{"compound": "cobalt aluminum germanide Co2AlGe2", "space_group": "No. 164", "system": "(0001) surface, 4.7-Å-thick slab", "method": "r²SCAN", "surface energy [J/m²]": 1.03}
{"compound": "Ti5In2Sn", "space_group": "I4/mmm", "system": "(100) surface, 4.1 Å film", "method": "SevenNet-0 (machine-learned potential)", "surface energy [J/m²]": 1.37}
{"compound": "vanadium cobalt germanide VCoGe", "space_group": "No. 216", "system": "arsenic on the germanium site, substituted fraction x = 1/8", "method": "BEEF-vdW", "substitution energy [eV]": 0.08}
{"compound": "TaRuPt4", "space_group": "F-43m", "method": "HSE03", "net moment [μB per atom]": 0.23}
{"compound": "cubic Laves phase CaRh2", "method": "PBEsol", "density of states within about 0.4 eV of the Fermi level [states/eV per atom]": 1.111}
{"compound": "MgHgO2", "space_group": "R-3m", "system": "Ag substituting for Hg, 1 in 13", "method": "r²SCAN", "lattice constant a [Å]": 3.188, "lattice constant c [Å]": 18.07, "mean distance from the doped site to its 2 nearest neighbours [Å]": 1.976, "change in volume per atom [%]": -0.570}
{"compound": "indium aluminum antimonide In2AlSb3", "space_group": "No. 36", "method": "vdW-DF2", "density of states within about 0.4 eV of the Fermi level [states/eV per atom]": 0.355}
{"compound": "Ti4SnC2Se", "space_group": "No. 187", "system": "neutral carbon monovacancy, supercell of 32 atoms", "method": "HSE06", "density of states within about 0.4 eV of the Fermi level [states/eV per atom]": 0.408}